DFT results

Crystal, Symmetry, Case, Theory, Remark, Result, expt.
Ti2W5, R-3m, "Ta substituting for W (next to 6 Ti and 8 W), 20% Ta", PBEsol+DMFT, -, maximum PM-phase persistent d-shell moment 0.115 μB; largest instantaneous d-shell magnetic moment 1.595 μB, -
Ca2Cu3ZnGa4, "P-4m2, tetragonal", "point defect Ge_Ga (site 3 of 3), 1 out of 16", optB88-vdW, doubtful: it includes the strain energy of another functional's geometry, substitution energy -0.09 eV, -
andalusite (Al2SiO5), -, "point defect In_Al (6-fold site), 1 out of 8", HSE06, -, calculated largest energy gap near the Fermi level 6.235 eV; calculated energy gap between occupied and unoccupied states 6.235 eV, "undoped Al2SiO5 (andalusite, Pnnm): band gap = 9.2 eV (300 K, normal-incidence specular reflectance)"
Mn2AgAl3, P4/mmm, -, PET-OMat-S (machine-learned potential), without LO-TO splitting, ω_max(Γ) 321 1/cm, -
MoTe2, -, "point defect Cr_Mo in a sheet, 1 out of 12", r²SCAN, -, conduction band minimum below the vacuum level 4.13 eV, -
MgAl2S4, "I-42m, tetragonal", -, HSE06, -, bulk modulus K 46 GPa, -
Ta2W(11-20) surface, "P-3m1, trigonal", 9.1 Å thick film, r²SCAN, -, electronic DOS in a window of about ±0.2 eV centered on the Fermi energy 0.937 states/eV per atom, -
InAl2Se3, C2/m, -, HSE06+D3, -, density 4.138 g/cc; average nearest-neighbor distance ⟨d_NN⟩ 2.462 Å; unit cell dimension a 17.33 Å; b 3.823 Å; lattice parameter c 10.28 Å; interaxial angle β in the conventional cell 106.9 deg, -